Simulation summary

Within rev-vdW-DF2, W(CH₃)₃/t-WSi₂(112) (Si-terminated) (remark: some starts fell apart, so it may be short-lived) is found to have a nearest-neighbour W_ads–Si_surf distance of 2.49 Å, a d_min(W_ads-W_surf) of 2.51 Å, a nearest-neighbour C_ads–Si_surf distance of 1.96 Å, a longest W-C bond length in the adsorbate of 2.60 Å and a W–H bond distance in the adsorbate of 2.14 Å.